compound	system	functional	r(H-Al), bond formed, in the product geometry [Å]
otherwise clean AlAs(110)	reaction C(CH3)3* → H* + CH2C(CH3)2(g) (β-hydride elimination; the group's β H atom goes to the Al atom that bore the alkyl) at two bonded surface atoms (Al-C(CH3)3 and bare As), 1.36 nm² cell	r2SCAN+rVV10	1.58